Calculated properties

Calculations on the band of the O-H stretch of hydrogen-bonded OH bonded to Si (the higher in wavenumber of 2 such; one mode per cell) at the reacting site after the step Hf-O-H* + AlMe3 → Hf-O-AlMe2* + CH4 (earlier: HfCl4 binds at O-H and loses Cl as HCl, then H2O replaces the grafted group's Cl with OH, releasing HCl (three times)) on α-cristobalite SiO2(101) surface with 4.9 single silanol groups per nm² (supercell cross-section 1.6 nm²) with DFT (PBEsol) (remark: not checked against measurements; the product may have lower forms; rough, from few k-points) yield an IR intensity per cell summed over both in-plane directions of 1000 km/mol.